[r2SCAN+rVV10//rev-vdW-DF2] reaction cyclo[CH(SiCl3)CHCHCHCH]* → (Cp)* + SiCl3* on Co/Si-terminated CoSi2(110) (remark: not checked against measurements): reaction energy E_rxn, non-interacting separate adsorbates = -0.49 eV
[r2SCAN+rVV10//rev-vdW-DF2] reaction Cu(hfac)2* → Cu(CF3C(O)CC(CF3)O)(hfac)* + H* on Cu(111), hfac: hexafluoroacetylacetonate (remark: this method puts whole depositions too far uphill): reaction energy E_rxn, non-interacting separate adsorbates = 0.08 eV
[RPBE//r2SCAN+rVV10] otherwise H-terminated Si(110), reaction Cl* + H* → HCl(g) (recombinative desorption) at two top atoms that surface each other across a trough (Si-Cl and Ge-H), 1.25 nm² surface cell (remark: not checked against measurements): ΔE to the non-interacting products (reaction energy) = 2.29 eV, reaction energy ΔE before by-product desorption, products adsorbed = 2.32 eV, E_des (product) = -0.03 eV
[rev-vdW-DF2] CHOH* → HCO* + H* on Mo(111) (remark: not checked against measurements): reaction energy E_rxn, non-interacting separate adsorbates = -0.85 eV
[optB88-vdW//r2SCAN+rVV10] amorphous Al2O3 with 7.2 OH per 100 Å² of surface, reaction O-[C3H9Si]* + Mo(NMe2)4 → O-Mo(NMe2)3* + [C3H9Si]NMe2 (Mo(NMe2)4 = tetrakis(dimethylamido)molybdenum) at a full inhibitor layer of (dimethylamino)trimethylsilane (bound by SiMe3(NMe2) + H* → SiC3H9* + C2H7N; 2.7 per nm²), less one molecule per cell,, 1.11 nm² supercell (remark: not checked against measurements; one patch of a glass that a learned potential made; the separated products may be too high; the slab has a lower form): reaction energy including product desorption, relative to the separated reactants = 0.08 eV
[rev-vdW-DF2] conversion of the ring species cyclo[CH2CH2CH2CH2CH2]* to cyclo[CH2CH2CH2CH2CH]* with release of H* onto Rh(111) (remark: not checked against measurements): reaction energy E_rxn, non-interacting separate adsorbates = -0.03 eV
[rev-vdW-DF2] the reaction SiH4* + Br* → SiH3* + HBr* on Si-terminated C54-TiSi2(111) precovered with 8.8 Br per nm², 1.36 nm² cell (remark: not checked against measurements; the surface itself rearranges; the layer rearranges into a lower form than its reference; an adsorbed state may be short-lived; the layer has a lower arrangement that the search missed; the search may have missed a lower arrangement of the layer; may include a further rebuilding of the surface; the layer is metastable): reaction energy E_rxn, non-interacting separate adsorbates = 1.36 eV
[r2SCAN+rVV10] monolayer MoS2, with one top S in 16 missing, etch step NF3(g) → F (on 2 Mo) + NF2 (near the surface, with no covalent bond to it) (NF3 breaking its N-F bond), 1.40 nm² surface cell (remark: not checked against measurements; the path was followed in a higher electronic state): energy of the product state with respect to the non-interacting reactants = -2.11 eV
[optB88-vdW//rev-vdW-DF2] formation of HBr* and Al* from AlBr* and H* on the Al-terminated Al3Ti (110) facet (remark: this method puts whole depositions too far uphill): reaction energy E_rxn, non-interacting separate adsorbates = 1.65 eV
[rev-vdW-DF2] CFC(O)O* → CC(O)O* + F* on Ir(111) (remark: not checked against measurements): reaction energy E_rxn, non-interacting separate adsorbates = -0.03 eV
[RPBE//rev-vdW-DF2] conversion of Ta(NH2)F2* to Ta(HF)(NH)F* on N-terminated ε-TaN(10-11) (remark: this method puts whole depositions too far uphill): reaction energy E_rxn, non-interacting separate adsorbates = 1.60 eV
[rev-vdW-DF2//r2SCAN+rVV10] pristine W(110), reaction C6H13S* → C6H12 + SH* at a full inhibitor layer of hexanethiol (bound by HexSH → C6H13S* + ½ H2; 6.1 per nm²), 1.48 nm² supercell (remark: r2SCAN+rVV10 missed its lab check on layers' densities and losses; the product isn't quite the equation's; the reference surface relaxed to a lower form): reaction energy to the adsorbed products = 1.51 eV
[rev-vdW-DF2] AlH2I(a) → AlH2(a) + I(a) on IrAl(110)-Al/Ir (remark: this method puts whole depositions too far uphill; a bond is so stretched that an adsorbate may be little more than its pieces): reaction energy E_rxn, non-interacting separate adsorbates = 0.00 eV
[HSE06-D3(BJ)//r2SCAN+rVV10] amorphous HfO2 with 6.7 OH per nm², reaction [C6H5S]* + HfCp(NMe2)3 → NMe2* + [C6H5S]Hf(C5H5)(NMe2)2 (HfCp(NMe2)3 = (cyclopentadienyl)tris(dimethylamido)hafnium) at a full inhibitor layer of benzenethiol (bound by PhSH + OH* → C6H5S* + H2O; 4.2 per nm²), 1.19 nm² cell (remark: not checked against measurements; one patch of a glass that a learned potential made): reaction energy from the separated reactants to the adsorbed products = -0.72 eV, reaction energy including product desorption, relative to the separated reactants = 0.19 eV
[optB88-vdW//rev-vdW-DF2] the reaction Mo(N(CH3)2)* → Mo(CH3NCH2)* + H* on Si-terminated Mo3Si(110) (remark: this method puts whole depositions too far uphill): reaction energy E_rxn, non-interacting separate adsorbates = 0.46 eV
[r2SCAN+rVV10//rev-vdW-DF2] reaction Ru(cod)(CO)3* → Ru(cyclo[CCH2CH2CHCHCH2CH2CH])(CO)3* + H* on Ru(0001), cod: 1,5-cyclooctadiene (remark: this method puts whole depositions too far uphill; a ligand is bound by another atom than usual): reaction energy E_rxn, non-interacting separate adsorbates = -0.44 eV
[PBE0-D3(BJ) on r2SCAN+rVV10 geometries] HfSiO4 glass, reaction Hf-O + H2O → Hf-OH + H-O of one molecule with one Hf-O bond, at a typical 2.07 Å bond making Hf–O–Hf angles of 98° and 138°, target Hf bonded to 6 O, leaving O to 3 Hf (remark: the same calculation in r2SCAN+rVV10 missed its lab check on reaction energies; a learned potential made the glass; other bonds change too; the search is unsure in glasses with a metal; the attacked bond doesn't fully break): energy of the product minus that of the free molecule plus the empty glass = -0.16 eV
[r2SCAN+rVV10//rev-vdW-DF2] reaction Mo((CH3)3CN)2(N(CH3)2)2* → Mo((CH3)3CN)2(N(CH3)2)* + N(CH3)2* on Si-terminated hexagonal MoSi2(10-11) (remark: this method puts whole depositions too far uphill): reaction energy E_rxn, non-interacting separate adsorbates = -1.88 eV
[r2SCAN+rVV10//rev-vdW-DF2] surface reaction TiI(ads) + H(ads) → Ti(ads) + HI(ads) on TiN(100), N/Ti-terminated (remark: this method puts whole depositions too far uphill): reaction energy E_rxn, non-interacting separate adsorbates = 2.76 eV
[r2SCAN+rVV10] hydroxylated m-ZrO2(-111) with 4.5 bridging OH/nm², reaction Mo(NMe2)4 → Mo(NMe2)3* + NMe2* (with further changes of bonds; Mo(NMe2)4 = tetrakis(dimethylamido)molybdenum), 1.33 nm² supercell (remark: not checked against measurements; other bonds change too): reaction energy from the separated reactants to the adsorbed products = -3.18 eV
[r2SCAN+rVV10] amorphous Si3N4 with 4.3 NH2 and 4.3 NH per 100 Å² of surface, reaction N-H* + B2H6 → N-B2H5* + H2, 1.16 nm² supercell (remark: not checked against measurements; its edge-sharing tetrahedra may be unusually reactive; one patch of a glass that a learned potential made; other bonds change too; the slab has a lower form): reaction energy from the separated reactants to the adsorbed products = -0.80 eV, reaction energy including product desorption, relative to the separated reactants = -0.73 eV, byproduct desorption energy, E_des = 0.07 eV
[rev-vdW-DF2 on r2SCAN+rVV10 geometries] F-doped silicon oxide (SiOF) with 7 at.% F (amorphous Si36F8O68 model), reaction Si-F + H2 → Si-H + HF of one molecule with one Si-F bond, for a single 1.59 Å bond chosen for its low-energy transition state, bond lengths at the attacked atom Si–F 1.59 Å and Si–O 1.60, 1.60 and 1.62 Å, departing F bound to 1 Si (remark: the same calculation in r2SCAN+rVV10 missed its lab check on reaction energies; the glass is a bond-switching model): E_products − E_reactants (free molecule and empty glass as reactants, byproduct removed to the gas phase) = 1.34 eV
[r2SCAN+rVV10//rev-vdW-DF2] cleavage of adsorbed SiCl2N(C(CH3)(NCH3))(CH3) into surface-bound N,N'-dimethylacetamidinate and SiCl2 on the silicon-terminated (011) face of IrSi (axes chosen so that b < a < c), Me-amd: N,N'-dimethylacetamidinate (remark: not checked against measurements): reaction energy E_rxn, non-interacting separate adsorbates = -0.28 eV
[r2SCAN+rVV10//rev-vdW-DF2] Al(C2H5)Cl(a) → AlCl(a) + C2H5(a) at the Al-terminated RuAl(100) surface (remark: this method puts whole depositions too far uphill): reaction energy E_rxn, non-interacting separate adsorbates = 0.65 eV
[rev-vdW-DF2] CH3N(CH3)CH2CHN(CH3)CH3* → CH3N(CH3)CH2CN(CH3)CH3* + H* on Co(0001) (remark: not checked against measurements): reaction energy E_rxn, non-interacting separate adsorbates = -0.19 eV
[rev-vdW-DF2//r2SCAN+rVV10] methylated amorphous SiO2 (a model of SiOCH), with 2.8 Si-CH3 and 1.4 OH per nm², carrying the product of O-H* + Ru(PhEt)(Et-chd) → O-Ru(PhEt)(Et-chd·H)*, reaction Ru(PhEt)(Et-chd·H)* + H2 → RuH(PhEt)(Et-chd·H)* + H* (with that H on an atom that held the fragment), 1.45 nm² supercell (remark: not checked against measurements; a product has no bond to the surface, and might desorb; one patch of a glass that a learned potential made; other bonds change too; the slab may have a lower form): reaction energy from the separated reactants to the adsorbed products = -0.62 eV
[ωB97M-V//r2SCAN+rVV10] amorphous TiO2 with 4.1 OH per 100 Å² of surface, reaction O-H* + Hf(OiPr)4 → O-Hf(OiPr)3* + iPrOH (Hf(OiPr)4 = tetraisopropoxohafnium), 1.46 nm² supercell (remark: not checked against measurements; includes a surface proton's move; one patch of a glass that a learned potential made; the path is probably at a poor site): reaction energy from the separated reactants to the adsorbed products = -2.47 eV, reaction energy including product desorption, relative to the separated reactants = -1.49 eV, overall energy change from isolated reactants to isolated products (with annealing of the surface) = -2.01 eV, byproduct desorption energy, E_des = 0.98 eV
[r2SCAN+rVV10] phosphosilicate glass with one P to eight Si (modelled as Si32P4O74), reaction P-O + H2 → P-H + H-O of one molecule with one P-O bond, at one 1.58 Å bond picked for a low product, with the attacked P bonded to 4 O, and the leaving O to 1 P and 1 Si at an angle of 147° to the bond (remark: this method missed its lab check on reaction energies; the glass is a bond-switching model): energy of the product minus that of the free molecule plus the empty glass = -0.14 eV
[r2SCAN+rVV10//rev-vdW-DF2] SiH3SiH2SiH2* → SiH2SiH2* + SiH3* on TiSi(210) (Si-term., b < c < a) (remark: not checked against measurements; an adsorbate has partly split): reaction energy E_rxn, non-interacting separate adsorbates = -0.37 eV
[rev-vdW-DF2] the reaction CHOH* → CH* + OH* on Si-terminated PtSi(011) (axes b < a < c) (remark: not checked against measurements; the surface itself rearranges): reaction energy E_rxn, non-interacting separate adsorbates = -0.97 eV
[r2SCAN+rVV10] amorphous HfAl2O5, reaction Al-O + NH3 → Al-NH2 + H-O of one molecule with one Al-O bond, at one 1.82 Å bond picked as typical, with the attacked Al bonded to 5 O, and the leaving O to 3 Al at angles of 98° and 132° to the bond (remark: this method missed its lab check on reaction energies; a learned potential made the glass; other bonds change too; the search is unsure in glasses with a metal; the attacked bond doesn't fully break): energy of the product minus that of the free molecule plus the empty glass = 1.50 eV
[RPBE//r2SCAN+rVV10] otherwise hydrogen-terminated Si(001) 2x1 surface, reaction BH3(g) → BH2* + H* (dissociative adsorption) at the two atoms of one dimer (bare Si and bare Si), 2.36 nm² surface cell (remark: not checked against measurements): overall reaction energy, from the separated reactants to the product = -1.78 eV